| compound | space group | system | theory | remark | ΔEf [eV atom⁻¹] | experiment |
|---|---|---|---|---|---|---|
| Cd₅MgTe₅Se | #8 | - | PET-OMat-S (machine-learned potential) | - | -0.56 | - |
| wurtzite AlAs | P63mc | - | r2SCAN+D3(BJ) | doubtful: it includes the strain energy of another functional's geometry | -0.60 | AlAs (F-43m): formation enthalpy -27 kcal/mol, or -0.585 eV/atom |
| CuSbPCl | #156 | two-dimensional structure, 1 ML | PBE+D3(BJ) | - | -0.06 | - |
| HfSnGeSiO₈ | #6 | - | DFT-LDA | doubtful: it includes the strain energy of another functional's geometry | -2.64 | - |